Simulation summary

Task: estimate the PET-OMAD-S (machine-learned potential) result for KNaSr2Cl6 [R3] (-1.6% biaxial strain in the (10-10) plane).
Answer: strain energy 1.210 meV/atom and average in-plane stress (σ_xx + σ_yy)/2 (tensile > 0) -0.415 GPa

Task: estimate the OFR2 result for trigonal Ga7AlN4P4 [P3m1] (shear strain of +2.25% between the [0001] and [11-20] directions).
Answer: strain energy 1.309 meV/atom and τ 1.172 GPa